Computed values

a mean-field microkinetic model on r2SCAN+rVV10//rev-vdW-DF2 (worse than guessing on published processes) predicts that plasma-free ALD of W metal on W(110) by successive pulses of WOF4, HI and H2 (doses: 10 Pa for 2 s then 100 Pa for 10 s then 100 Pa for 10 s, with 5 s purges) (remark: this model missed its lab check; saturation is unsure, as dense layers rebuild the surface; no growth of W; that may be false, as this functional puts deposition too far uphill) has a net per-cycle W growth at 100 °C of 0.00 atoms/nm², a net per-cycle W growth at 300 °C of 0.00 atoms/nm² and a net per-cycle W growth at 400 °C of 0.00 atoms/nm².